First-principles data

At the r2SCAN with spin–orbit coupling + Boltzmann transport with a constant mean free path level, NaSn2As2 [No. 166] (at the r2SCAN equilibrium geometry) (remark: not checked against measurements; without dispersion, so weakly bound layers or chains may lie too far apart) shows a [ρ(B) − ρ(0)]/ρ(0) (orbital, B ⊥ J, mean of three axes, Bλ = 100 T nm) of 0.92 %, a [ρ(B) − ρ(0)]/ρ(0) (orbital, B ⊥ J, mean of three axes, Bλ = 1000 T nm) of 40 %, a relative resistivity change from orbital motion in a longitudinal magnetic field, averaged over three axes at Bℓ = 100 T nm of 0.54 % and a relative resistivity change from orbital motion in a longitudinal magnetic field, averaged over three axes at Bℓ = 1000 T nm of 21 %.
At the r2SCAN + Boltzmann transport with a constant mean free path level, Lu5Tl3 [No. 193] (at the r2SCAN equilibrium geometry) (remark: not checked against measurements) shows a [ρ(B) − ρ(0)]/ρ(0) (orbital, B ⊥ J, mean of three axes, Bλ = 100 T nm) of 4.6 %, a [ρ(B) − ρ(0)]/ρ(0) (orbital, B ⊥ J, mean of three axes, Bλ = 1000 T nm) of 110 %, a relative resistivity change from orbital motion in a longitudinal magnetic field, averaged over three axes at Bℓ = 100 T nm of 1.9 % and a relative resistivity change from orbital motion in a longitudinal magnetic field, averaged over three axes at Bℓ = 1000 T nm of 30 %.
At the r2SCAN with spin–orbit coupling + Boltzmann transport with a constant mean free path level, SrCu2Ga [No. 166] (at the r2SCAN equilibrium geometry) (remark: not checked against measurements) shows a [ρ(B) − ρ(0)]/ρ(0) (orbital, B ⊥ J, mean of three axes, Bλ = 100 T nm) of 1.3 %, a [ρ(B) − ρ(0)]/ρ(0) (orbital, B ⊥ J, mean of three axes, Bλ = 1000 T nm) of 33 %, a relative resistivity change from orbital motion in a longitudinal magnetic field, averaged over three axes at Bℓ = 100 T nm of 0.86 % and a relative resistivity change from orbital motion in a longitudinal magnetic field, averaged over three axes at Bℓ = 1000 T nm of 15 %.
At the r2SCAN + Boltzmann transport with a constant mean free path level, fluorite-type NiSi2 (at the r2SCAN equilibrium geometry) (remark: not checked against measurements) shows a [ρ(B) − ρ(0)]/ρ(0) (orbital, B ⊥ J, mean of three axes, Bλ = 100 T nm) of 1.0 %, a [ρ(B) − ρ(0)]/ρ(0) (orbital, B ⊥ J, mean of three axes, Bλ = 1000 T nm) of 35 %, a relative resistivity change from orbital motion in a longitudinal magnetic field, averaged over three axes at Bℓ = 100 T nm of 0.65 % and a relative resistivity change from orbital motion in a longitudinal magnetic field, averaged over three axes at Bℓ = 1000 T nm of 12 %.
According to PBEsol + Boltzmann transport with a constant mean free path, CaNiGeH [No. 129] (at the r2SCAN equilibrium geometry) (remark: not checked against measurements) has a [ρ(B) − ρ(0)]/ρ(0) (orbital, B ⊥ J, mean of three axes, Bλ = 100 T nm) of 0.97 %, a [ρ(B) − ρ(0)]/ρ(0) (orbital, B ⊥ J, mean of three axes, Bλ = 1000 T nm) of 38 %, a relative resistivity change from orbital motion in a longitudinal magnetic field, averaged over three axes at Bℓ = 100 T nm of 0.17 % and a relative resistivity change from orbital motion in a longitudinal magnetic field, averaged over three axes at Bℓ = 1000 T nm of 2.8 %.
At the PBEsol + Boltzmann transport with a constant mean free path level, PbNbS2 [P63/mmc] (r2SCAN structure) (remark: not checked against measurements) shows a [ρ(B) − ρ(0)]/ρ(0) (orbital, B ⊥ J, mean of three axes, Bλ = 100 T nm) of 1.0 %, a [ρ(B) − ρ(0)]/ρ(0) (orbital, B ⊥ J, mean of three axes, Bλ = 1000 T nm) of 19 %, a relative resistivity change from orbital motion in a longitudinal magnetic field, averaged over three axes at Bℓ = 100 T nm of 0.51 % and a relative resistivity change from orbital motion in a longitudinal magnetic field, averaged over three axes at Bℓ = 1000 T nm of 5.3 %.
According to LAK + Boltzmann transport with a constant mean free path, AlB2-type CaGa2 [No. 191] (at the r2SCAN equilibrium geometry) (remark: not checked against measurements; the lattice has imaginary phonons at 295 K in one or more functionals) has a [ρ(B) − ρ(0)]/ρ(0) (orbital, B ⊥ J, mean of three axes, Bλ = 100 T nm) of 0.43 %, a [ρ(B) − ρ(0)]/ρ(0) (orbital, B ⊥ J, mean of three axes, Bλ = 1000 T nm) of 19 %, a relative resistivity change from orbital motion in a longitudinal magnetic field, averaged over three axes at Bℓ = 100 T nm of 0.099 % and a relative resistivity change from orbital motion in a longitudinal magnetic field, averaged over three axes at Bℓ = 1000 T nm of 5.1 %.
At the r2SCAN + Boltzmann transport with a constant mean free path level, BaAu2Sn2 [No. 129] (at the r2SCAN equilibrium geometry) (remark: not checked against measurements) shows a [ρ(B) − ρ(0)]/ρ(0) (orbital, B ⊥ J, mean of three axes, Bλ = 100 T nm) of 3.3 %, a [ρ(B) − ρ(0)]/ρ(0) (orbital, B ⊥ J, mean of three axes, Bλ = 1000 T nm) of 66 %, a relative resistivity change from orbital motion in a longitudinal magnetic field, averaged over three axes at Bℓ = 100 T nm of 1.5 % and a relative resistivity change from orbital motion in a longitudinal magnetic field, averaged over three axes at Bℓ = 1000 T nm of 19 %.
At the r2SCAN with spin–orbit coupling + Boltzmann transport with a constant mean free path level, ZrCo6Ge6 [P6/mmm] (r2SCAN structure) (remark: not checked against measurements) shows a [ρ(B) − ρ(0)]/ρ(0) (orbital, B ⊥ J, mean of three axes, Bλ = 100 T nm) of 1.7 %, a [ρ(B) − ρ(0)]/ρ(0) (orbital, B ⊥ J, mean of three axes, Bλ = 1000 T nm) of 41 %, a relative resistivity change from orbital motion in a longitudinal magnetic field, averaged over three axes at Bℓ = 100 T nm of 0.57 % and a relative resistivity change from orbital motion in a longitudinal magnetic field, averaged over three axes at Bℓ = 1000 T nm of 14 %.
At the r2SCAN + Boltzmann transport with a constant mean free path level, Ti5Si3 [P63/mcm] (r2SCAN structure) (remark: not checked against measurements) shows a [ρ(B) − ρ(0)]/ρ(0) (orbital, B ⊥ J, mean of three axes, Bλ = 100 T nm) of 1.0 %, a [ρ(B) − ρ(0)]/ρ(0) (orbital, B ⊥ J, mean of three axes, Bλ = 1000 T nm) of 29 %, a relative resistivity change from orbital motion in a longitudinal magnetic field, averaged over three axes at Bℓ = 100 T nm of 0.33 % and a relative resistivity change from orbital motion in a longitudinal magnetic field, averaged over three axes at Bℓ = 1000 T nm of 7.8 %.
According to r2SCAN + Boltzmann transport with a constant mean free path, SrPtIn4 [No. 63] (r2SCAN-relaxed structure, a < c < b) (remark: not checked against measurements) has a [ρ(B) − ρ(0)]/ρ(0) (orbital, B ⊥ J, mean of three axes, Bλ = 100 T nm) of 3.4 %, a [ρ(B) − ρ(0)]/ρ(0) (orbital, B ⊥ J, mean of three axes, Bλ = 1000 T nm) of 63 %, a relative resistivity change from orbital motion in a longitudinal magnetic field, averaged over three axes at Bℓ = 100 T nm of 1.2 % and a relative resistivity change from orbital motion in a longitudinal magnetic field, averaged over three axes at Bℓ = 1000 T nm of 19 %.
According to r2SCAN with spin–orbit coupling + Boltzmann transport with a constant mean free path, YHg3 [No. 194] (at the r2SCAN equilibrium geometry) (remark: not checked against measurements) has a [ρ(B) − ρ(0)]/ρ(0) (orbital, B ⊥ J, mean of three axes, Bλ = 100 T nm) of 2.2 %, a [ρ(B) − ρ(0)]/ρ(0) (orbital, B ⊥ J, mean of three axes, Bλ = 1000 T nm) of 60 %, a relative resistivity change from orbital motion in a longitudinal magnetic field, averaged over three axes at Bℓ = 100 T nm of 0.82 % and a relative resistivity change from orbital motion in a longitudinal magnetic field, averaged over three axes at Bℓ = 1000 T nm of 17 %.
According to HSE06 + Boltzmann transport with a constant mean free path, Li2CdPb [No. 216] (at the r2SCAN equilibrium geometry) (remark: not checked against measurements; the lattice has imaginary phonons at 295 K in one or more functionals) has a [ρ(B) − ρ(0)]/ρ(0) (orbital, B ⊥ J, mean of three axes, Bλ = 100 T nm) of 4.2 %, a [ρ(B) − ρ(0)]/ρ(0) (orbital, B ⊥ J, mean of three axes, Bλ = 1000 T nm) of 160 %, a relative resistivity change from orbital motion in a longitudinal magnetic field, averaged over three axes at Bℓ = 100 T nm of 3.6 % and a relative resistivity change from orbital motion in a longitudinal magnetic field, averaged over three axes at Bℓ = 1000 T nm of 73 %.
At the PBEsol + Boltzmann transport with a constant mean free path level, Y2CoGa8 [No. 123] (at the r2SCAN equilibrium geometry) (remark: not checked against measurements) shows a [ρ(B) − ρ(0)]/ρ(0) (orbital, B ⊥ J, mean of three axes, Bλ = 100 T nm) of 2.7 %, a [ρ(B) − ρ(0)]/ρ(0) (orbital, B ⊥ J, mean of three axes, Bλ = 1000 T nm) of 57 %, a relative resistivity change from orbital motion in a longitudinal magnetic field, averaged over three axes at Bℓ = 100 T nm of 1.3 % and a relative resistivity change from orbital motion in a longitudinal magnetic field, averaged over three axes at Bℓ = 1000 T nm of 19 %.
At the LAK + Boltzmann transport with a constant mean free path level, ScNi4Sn [F-43m] (r2SCAN structure) (remark: not checked against measurements) shows a [ρ(B) − ρ(0)]/ρ(0) (orbital, B ⊥ J, mean of three axes, Bλ = 100 T nm) of 2.0 %, a [ρ(B) − ρ(0)]/ρ(0) (orbital, B ⊥ J, mean of three axes, Bλ = 1000 T nm) of 43 %, a relative resistivity change from orbital motion in a longitudinal magnetic field, averaged over three axes at Bℓ = 100 T nm of 0.98 % and a relative resistivity change from orbital motion in a longitudinal magnetic field, averaged over three axes at Bℓ = 1000 T nm of 16 %.
At the PBEsol + Boltzmann transport with a constant mean free path level, Ca5Ge3 [No. 140] (at the r2SCAN equilibrium geometry) (remark: not checked against measurements; the structure isn't fully relaxed) shows a [ρ(B) − ρ(0)]/ρ(0) (orbital, B ⊥ J, mean of three axes, Bλ = 100 T nm) of 2.8 %, a [ρ(B) − ρ(0)]/ρ(0) (orbital, B ⊥ J, mean of three axes, Bλ = 1000 T nm) of 93 %, a relative resistivity change from orbital motion in a longitudinal magnetic field, averaged over three axes at Bℓ = 100 T nm of 0.87 % and a relative resistivity change from orbital motion in a longitudinal magnetic field, averaged over three axes at Bℓ = 1000 T nm of 10 %.
According to HSE06 + Boltzmann transport with a constant mean free path, W3CoB3 [No. 63] (r2SCAN-relaxed structure, a < b < c) (remark: not checked against measurements) has a [ρ(B) − ρ(0)]/ρ(0) (orbital, B ⊥ J, mean of three axes, Bλ = 100 T nm) of 4.6 %, a [ρ(B) − ρ(0)]/ρ(0) (orbital, B ⊥ J, mean of three axes, Bλ = 1000 T nm) of 97 %, a relative resistivity change from orbital motion in a longitudinal magnetic field, averaged over three axes at Bℓ = 100 T nm of 2.5 % and a relative resistivity change from orbital motion in a longitudinal magnetic field, averaged over three axes at Bℓ = 1000 T nm of 35 %.
According to r2SCAN + Boltzmann transport with a constant mean free path, SrNiGe2 [Cmcm] (r2SCAN structure, axes c < a < b) (remark: not checked against measurements) has a [ρ(B) − ρ(0)]/ρ(0) (orbital, B ⊥ J, mean of three axes, Bλ = 100 T nm) of 1.9 %, a [ρ(B) − ρ(0)]/ρ(0) (orbital, B ⊥ J, mean of three axes, Bλ = 1000 T nm) of 51 %, a relative resistivity change from orbital motion in a longitudinal magnetic field, averaged over three axes at Bℓ = 100 T nm of 0.84 % and a relative resistivity change from orbital motion in a longitudinal magnetic field, averaged over three axes at Bℓ = 1000 T nm of 17 %.
At the PBEsol + Boltzmann transport with a constant mean free path level, Lu3Ge4 [No. 63] (r2SCAN-relaxed structure, a < b < c) (remark: not checked against measurements) shows a [ρ(B) − ρ(0)]/ρ(0) (orbital, B ⊥ J, mean of three axes, Bλ = 100 T nm) of 2.0 %, a [ρ(B) − ρ(0)]/ρ(0) (orbital, B ⊥ J, mean of three axes, Bλ = 1000 T nm) of 44 %, a relative resistivity change from orbital motion in a longitudinal magnetic field, averaged over three axes at Bℓ = 100 T nm of 0.84 % and a relative resistivity change from orbital motion in a longitudinal magnetic field, averaged over three axes at Bℓ = 1000 T nm of 13 %.
At the LAK + Boltzmann transport with a constant mean free path level, Au3Zn [No. 64] (crystal structure from r²SCAN, lattice constants ordered c < b < a) (remark: not checked against measurements) shows a [ρ(B) − ρ(0)]/ρ(0) (orbital, B ⊥ J, mean of three axes, Bλ = 100 T nm) of 7.0 %, a [ρ(B) − ρ(0)]/ρ(0) (orbital, B ⊥ J, mean of three axes, Bλ = 1000 T nm) of 120 %, a relative resistivity change from orbital motion in a longitudinal magnetic field, averaged over three axes at Bℓ = 100 T nm of 3.6 % and a relative resistivity change from orbital motion in a longitudinal magnetic field, averaged over three axes at Bℓ = 1000 T nm of 47 %.
According to r2SCAN with spin–orbit coupling + Boltzmann transport with a constant mean free path, ZrSn2 [No. 70] (r2SCAN-relaxed structure, a < b < c) (remark: not checked against measurements) has a [ρ(B) − ρ(0)]/ρ(0) (orbital, B ⊥ J, mean of three axes, Bλ = 100 T nm) of 0.97 %, a [ρ(B) − ρ(0)]/ρ(0) (orbital, B ⊥ J, mean of three axes, Bλ = 1000 T nm) of 33 %, a relative resistivity change from orbital motion in a longitudinal magnetic field, averaged over three axes at Bℓ = 100 T nm of 0.38 % and a relative resistivity change from orbital motion in a longitudinal magnetic field, averaged over three axes at Bℓ = 1000 T nm of 12 %.
At the HSE06 + Boltzmann transport with a constant mean free path level, Heusler Rh2CuSn [No. 225] (at the r2SCAN equilibrium geometry) (remark: not checked against measurements) shows a [ρ(B) − ρ(0)]/ρ(0) (orbital, B ⊥ J, mean of three axes, Bλ = 100 T nm) of 0.35 %, a [ρ(B) − ρ(0)]/ρ(0) (orbital, B ⊥ J, mean of three axes, Bλ = 1000 T nm) of 16 %, a relative resistivity change from orbital motion in a longitudinal magnetic field, averaged over three axes at Bℓ = 100 T nm of 0.080 % and a relative resistivity change from orbital motion in a longitudinal magnetic field, averaged over three axes at Bℓ = 1000 T nm of 1.8 %.
At the HSE06 + Boltzmann transport with a constant mean free path level, Th3P4-type La3Se4 (at the r2SCAN equilibrium geometry) (remark: not checked against measurements; without dispersion, so weakly bound layers or chains may lie too far apart) shows a [ρ(B) − ρ(0)]/ρ(0) (orbital, B ⊥ J, mean of three axes, Bλ = 100 T nm) of 0.72 %, a [ρ(B) − ρ(0)]/ρ(0) (orbital, B ⊥ J, mean of three axes, Bλ = 1000 T nm) of 17 %, a relative resistivity change from orbital motion in a longitudinal magnetic field, averaged over three axes at Bℓ = 100 T nm of 0.41 % and a relative resistivity change from orbital motion in a longitudinal magnetic field, averaged over three axes at Bℓ = 1000 T nm of 8.0 %.
According to r2SCAN with spin–orbit coupling + Boltzmann transport with a constant mean free path, SrNi2P4 [Fddd] (r2SCAN structure, axes a < b < c) (remark: not checked against measurements) has a [ρ(B) − ρ(0)]/ρ(0) (orbital, B ⊥ J, mean of three axes, Bλ = 100 T nm) of 1.9 %, a [ρ(B) − ρ(0)]/ρ(0) (orbital, B ⊥ J, mean of three axes, Bλ = 1000 T nm) of 56 %, a relative resistivity change from orbital motion in a longitudinal magnetic field, averaged over three axes at Bℓ = 100 T nm of 0.65 % and a relative resistivity change from orbital motion in a longitudinal magnetic field, averaged over three axes at Bℓ = 1000 T nm of 16 %.